Crystal & System & Functional & Remark & Result \\
\hline
HF-induced Si–H bond breaking in the silicon model cluster SiH2(SiH3)–H in water & with 3 extra water molecules treated explicitly, 1 mol L⁻¹ etchant, direct pathway involving no adduct & ωB97M-V/SMD//B3LYP-D4 & this method missed its lab check; the change with temperature is unreliable & Gibbs free energy barrier at 80 °C (largest rise from the reactants or any preceding minimum) 98.4 kJ/mol; log10 of the Eyring rate constant per bond (s⁻¹) at 80 °C and 1 M etchant -1.7 \\
H3PO4-induced splitting of the Si–N bond in a water-solvated silicon nitride cluster (Si(NHSiH3)2(NH2)-NHSiH3) & 3 added explicit waters, c(etchant) = 1 mol/L, along the associative path & ωB97M-V/SMD//B3LYP-D4 & this method missed its lab check; the change with temperature is unreliable; ωB97M-V's Si-N barriers are far below those from measured etch rates & Gibbs free energy barrier at 80 °C (largest rise from the reactants or any preceding minimum) 32.0 kJ/mol; log10 of the Eyring rate constant per bond (s⁻¹) at 80 °C and 1 M etchant 8.1; Gibbs free energy barrier at 160 °C (largest rise from the reactants or any preceding minimum) 50.1 kJ/mol; log10 of the Eyring rate constant per bond (s⁻¹) at 160 °C and 1 M etchant 6.9 \\
breaking of the Si-N bond of the SiN_x model cluster Si(NH2)(OH)2-N(SiH3)2 by the HF/H3O⁺ pair in water & explicit solvation by 3 extra waters, 1 molar etchant in preassociated form, associative channel & ωB97M-V/SMD//B3LYP-D4 & this method missed its lab check; the change with temperature is unreliable; probably overstates the barrier, as another protonated group would leave first; ωB97M-V's Si-N barriers are far below those from measured etch rates & Gibbs free energy barrier at 80 °C (largest rise from the reactants or any preceding minimum) 25.9 kJ/mol; log10(k_Eyring/s⁻¹) per bond at 80 °C with 1 mol/L pre-associated etchant 9.0 \\
aqueous cleavage of the Si-O bond of Si(OSiH3)2(CH3)-OSiH3 (a cluster model of a low-k organosilicate) by NH2OH (by its O) & 3 added explicit waters, c(etchant) = 1 mol/L, along the associative path & ωB97M-V/SMD//B3LYP-D4 & this method missed its lab check; the change with temperature is unreliable & Gibbs free energy barrier at 80 °C (largest rise from the reactants or any preceding minimum) 109.1 kJ/mol; log10 of the Eyring rate constant per bond (s⁻¹) at 80 °C and 1 M etchant -3.3 \\
the aqueous cleavage of the Si-O bond of Si(CH3)3-OSi(OH)3 (a cluster model of a silylated oxide or low-k film) by OH⁻ with N(CH3)4⁺ & 3 further explicit waters, etchant at 1 mol/L, its parts already together, associative path & ωB97M-V/SMD//B3LYP-D4 & this method missed its lab check; the change with temperature is unreliable & Gibbs free energy barrier at 80 °C (largest rise from the reactants or any preceding minimum) 84.0 kJ/mol; log10(k_Eyring/s⁻¹) per bond at 80 °C with 1 mol/L pre-associated etchant 0.4 \\
Al-Sb bond breaking by H2O in the water-solvated Al(OH)2(H2O)-SbH2 cluster model of AlSb & microsolvated by 3 additional waters, hydrolysis in pure water & ωB97M-V/SMD//B3LYP-D4 & this method missed its lab check; the change with temperature is unreliable; the metal has fewer neighbors than in many solids, so may react far more easily than its film; the metal may hold too few waters; ωB97M-V's barriers on metals are below measured ones & Gibbs free energy barrier at 80 °C (largest rise from the reactants or any preceding minimum) 20.7 kJ/mol; log10 of the pseudo-first-order Eyring rate constant per bond in s⁻¹ at 80 °C in pure water 9.8; Gibbs free energy barrier at 160 °C (largest rise from the reactants or any preceding minimum) 35.2 kJ/mol; log10 of the pseudo-first-order Eyring rate constant per bond in s⁻¹ at 160 °C in pure water 8.7 \\
aqueous cleavage of the Si-H bond of SiH(SiH3)2-H (a cluster model of silicon) by acid hydrolysis with H3O⁺ & with 3 extra water molecules treated explicitly, 1 mol L⁻¹ etchant, direct pathway involving no adduct & ωB97M-V/SMD//B3LYP-D4 & this method missed its lab check; the change with temperature is unreliable; probably too high, as the hydronium must stay beside the bond & Gibbs free energy barrier at 80 °C (largest rise from the reactants or any preceding minimum) 149.4 kJ/mol; log10 of the Eyring rate constant per bond (s⁻¹) at 80 °C and 1 M etchant -9.2; Gibbs free energy barrier at 160 °C (largest rise from the reactants or any preceding minimum) 164.4 kJ/mol; log10 of the Eyring rate constant per bond (s⁻¹) at 160 °C and 1 M etchant -6.9 \\
aqueous-phase scission of the Si-O linkage by H3PO4 in the Si(OSiH3)2(CH3)-OSiH3 cluster representing a low-κ SiCOH dielectric & 3 added explicit waters, c(etchant) = 1 mol/L, along the associative path & ωB97M-V/SMD//B3LYP-D4 & this method missed its lab check; the change with temperature is unreliable & Gibbs free energy barrier at 80 °C (largest rise from the reactants or any preceding minimum) 100.6 kJ/mol; log10 of the Eyring rate constant per bond (s⁻¹) at 80 °C and 1 M etchant -2.0; Gibbs free energy barrier at 160 °C (largest rise from the reactants or any preceding minimum) 118.9 kJ/mol; log10 of the Eyring rate constant per bond (s⁻¹) at 160 °C and 1 M etchant -1.4 \\
aqueous reaction between the HF2⁻ anion and Si(CH2SiH3)2(OH)-CH2SiH3 (a cluster analogue of SiC or SiCO) that breaks the Si–C linkage & 3 added explicit waters, c(etchant) = 1 mol/L, along the associative path & ωB97M-V/SMD//B3LYP-D4 & this method missed its lab check; the change with temperature is unreliable & Gibbs free energy barrier at 80 °C (largest rise from the reactants or any preceding minimum) 164.9 kJ/mol; log10 of the Eyring rate constant per bond (s⁻¹) at 80 °C and 1 M etchant -11.5 \\
Si–Si bond breaking by HF attack on Si(SiH3)(OH)2-SiH3 in water (cluster model for Si) & 3 added explicit waters, c(etchant) = 1 mol/L, along the associative path & ωB97M-V/SMD//B3LYP-D4 & this method missed its lab check; the change with temperature is unreliable & Gibbs free energy barrier at 80 °C (largest rise from the reactants or any preceding minimum) 81.2 kJ/mol; log10 of the Eyring rate constant per bond (s⁻¹) at 80 °C and 1 M etchant 0.9 \\
the aqueous cleavage of the Si-O bond of Si(OSiH3)(OH)F-OSiH3 (a cluster model of SiO2) by water & 3 further explicit waters, in pure water, associative path & ωB97M-V/SMD//B3LYP-D4 & this method missed its lab check; the change with temperature is unreliable & Gibbs free energy barrier at 80 °C (largest rise from the reactants or any preceding minimum) 68.2 kJ/mol; log10 of the pseudo-first-order Eyring rate constant per bond in s⁻¹ at 80 °C in pure water 2.8; Gibbs free energy barrier at 160 °C (largest rise from the reactants or any preceding minimum) 82.9 kJ/mol; log10 of the pseudo-first-order Eyring rate constant per bond in s⁻¹ at 160 °C in pure water 3.0 \\
aqueous cleavage of the Si-O bond of Si(C3H7)(OH)2-OSiH3 (a cluster model of a low-k film or a silane's monolayer) by HF & 3 added explicit waters, c(etchant) = 1 mol/L, along the associative path & ωB97M-V/SMD//B3LYP-D4 & this method missed its lab check; the change with temperature is unreliable & Gibbs free energy barrier at 80 °C (largest rise from the reactants or any preceding minimum) 75.4 kJ/mol; log10 of the Eyring rate constant per bond (s⁻¹) at 80 °C and 1 M etchant 1.7 \\